Computed values

Crystal & Space group & Functional & Result \\
\hline
InAlO3 & Cm & SevenNet-0 (machine-learned potential) & shear modulus (VRH average) 35.69 GPa; Hill-averaged Young's modulus 95.31 GPa; largest normal-mode wavenumber at the simulation cell's Brillouin-zone center 698.1 cm-1; VRH Poisson's ratio 0.335; longitudinal sound speed in the polycrystalline material 5.199 km/s; S-wave velocity of the polycrystalline material 2.589 km/s \\
PdPt3 & Pm-3m & GGA-PBEsol & shear modulus (VRH average) 71.93 GPa; Hill-averaged Young's modulus 198.2 GPa; largest normal-mode wavenumber at the simulation cell's Brillouin-zone center 210.6 cm-1; VRH Poisson's ratio 0.378; longitudinal sound speed in the polycrystalline material 4.349 km/s; S-wave velocity of the polycrystalline material 1.930 km/s \\
HfTa2C3 & Cmcm & PET-OMat-S (machine-learned potential) & shear modulus (VRH average) 188.9 GPa; Hill-averaged Young's modulus 464.0 GPa \\
In4SbP3 & P-43m & GGA-PBE & shear modulus (VRH average) 25.98 GPa; Hill-averaged Young's modulus 66.69 GPa; elastic constant C$_{11}$ 74.94 GPa; elastic constant C$_{12}$ 39.54 GPa; elastic constant C$_{44}$ 33.61 GPa; VRH Poisson's ratio 0.283 \\
Sb$_2$PS$_2$ & C2/m & PET-OMAD-S (machine-learned potential) & shear modulus (VRH average) 24.88 GPa; Hill-averaged Young's modulus 60.73 GPa; largest normal-mode wavenumber at the simulation cell's Brillouin-zone center 423.3 cm-1 \\
Al$_4$InP$_3$As$_2$ & R3m & PET-OMat-S (machine-learned potential) & shear modulus (VRH average) 39.73 GPa; Hill-averaged Young's modulus 100.3 GPa; elastic constant C$_{11}$ 130.3 GPa; elastic constant C$_{12}$ 44.43 GPa; elastic constant C$_{13}$ 35.90 GPa; elastic constant C$_{33}$ 141.7 GPa \\
hafnium tin sulfide (HfSnS$_4$) & Imma & MACE-MPA-0 (machine-learned potential) & shear modulus (VRH average) 23.74 GPa; Hill-averaged Young's modulus 60.04 GPa; largest normal-mode wavenumber at the simulation cell's Brillouin-zone center 324.8 cm-1; VRH Poisson's ratio 0.265; longitudinal sound speed in the polycrystalline material 3.882 km/s; S-wave velocity of the polycrystalline material 2.197 km/s \\
SnGeSe$_2$ & Pmc2$_1$ & LDA & shear modulus (VRH average) 23.72 GPa; Hill-averaged Young's modulus 59.34 GPa; VRH Poisson's ratio 0.251 \\